Computed values

We ran HSE06+D3(BJ) on TaNbO2Br4I2 in Cm (remark: doubtful: the cell and its end members may not have kept one structure) and found that its ΔE_mix vs. C2/m NbOBr₂I and C2/m TaOBr₂I is -0.051 meV atom⁻¹.